DFT results

- O at the Σ11 (332)[1-10] symmetric tilt grain boundary in fcc Cu, interstitial, 3.34 solute atoms per nm²: PBEsol + Landauer transport (remark: the same calculation in r2SCAN missed its lab check on pure metals' clean boundaries; may not be converged) solute-induced increase in specific grain boundary resistance 0.284 fΩ m², areal resistance 0.466 fΩ m², 1 − T̄ (T̄ = mean electron transmission probability) 34.3 %, conductance per area from the Landauer formula 0.7372 ×10¹⁵ S/m²
- interstitial O at the Σ = 51 asymmetric grain boundary (1 -4 0)/(-10 -2 7) (48.9°) in bcc-Mo, ML-potential energy ranking 63 of 121 (1 = lowest energy), solute loading 0.81 atoms per nm²: PBEsol + Landauer transport (remark: the same calculation in r2SCAN missed its lab check on pure metals' clean boundaries) solute-induced increase in specific grain boundary resistance 0.024 fΩ m², areal resistance 1.01 fΩ m², average reflection probability R for electrons incident from the (1 -4 0) grain 56.8 %, average reflection probability R for electrons incident from the (-10 -2 7) grain 54.6 %, conductance per area from the Landauer formula 0.5544 ×10¹⁵ S/m²
- Si at the Σ3(112)[1-10] symmetric tilt GB in fcc Rh, Rh-site substitution, solute areal density 1.41 nm⁻²: PBEsol + Landauer transport (remark: the same calculation in r2SCAN missed its lab check on pure metals' clean boundaries; may not be converged) solute-induced increase in specific grain boundary resistance 0.058 fΩ m², areal resistance 0.443 fΩ m², 1 − T̄ (T̄ = mean electron transmission probability) 50.4 %, conductance per area from the Landauer formula 1.138 ×10¹⁵ S/m²
- RuAl (CsCl structure) Σ3 (112)[1-10] STGB containing interstitial O, 1.15 solutes per nm² of boundary: LAK + Landauer transport (remark: the same calculation in r2SCAN missed its lab check on pure metals' clean boundaries) solute-induced increase in specific grain boundary resistance 0.131 fΩ m², areal resistance 0.829 fΩ m², 1 − T̄ (T̄ = mean electron transmission probability) 53.0 %, conductance per area from the Landauer formula 0.6400 ×10¹⁵ S/m²
- NiAl (CsCl-type) Σ9[1-10](221) STGB with S on Ni sites, 1.35 solutes per nm² of boundary: r²SCAN + Landauer transport (remark: this method missed its lab check on pure metals' clean boundaries; a lower structure may exist; may not be converged) solute-induced increase in specific grain boundary resistance 0.1 fΩ m², areal resistance 1.22 fΩ m², 1 − T̄ (T̄ = mean electron transmission probability) 56.4 %, conductance per area from the Landauer formula 0.4627 ×10¹⁵ S/m²
- N occupying an interstitial site at the (131) twin boundary of C54-structured TiSi2, solute coverage 1.37 nm⁻², axes a < b < c: r²SCAN + Landauer transport (remark: this method missed its lab check on pure metals' clean boundaries; may not be converged) solute-induced increase in specific grain boundary resistance -0.1 fΩ m², areal resistance 1.84 fΩ m², 1 − T̄ (T̄ = mean electron transmission probability) 53.5 %, conductance per area from the Landauer formula 0.2900 ×10¹⁵ S/m²
- silicon at a Σ7 (0001) twist boundary in hexagonal close-packed ruthenium, Ru-site substitution, solute areal density 0.75 nm⁻²: LAK + Landauer transport (remark: the same calculation in r2SCAN missed its lab check on pure metals' clean boundaries; may not be converged) solute-induced increase in specific grain boundary resistance 0.010 fΩ m², areal resistance 0.643 fΩ m², 1 − T̄ (T̄ = mean electron transmission probability) 52.1 %, conductance per area from the Landauer formula 0.8103 ×10¹⁵ S/m²
- interstitial H at the (101)[010] symmetric tilt grain boundary in θ-CuAl2, 1.08 solute atoms per nm²: PBEsol + Landauer transport (remark: the same calculation in r2SCAN missed its lab check on pure metals' clean boundaries; a lower structure of the clean boundary exists) solute-induced increase in specific grain boundary resistance 0.048 fΩ m², areal resistance 0.686 fΩ m², 1 − T̄ (T̄ = mean electron transmission probability) 41.0 %, conductance per area from the Landauer formula 0.5968 ×10¹⁵ S/m²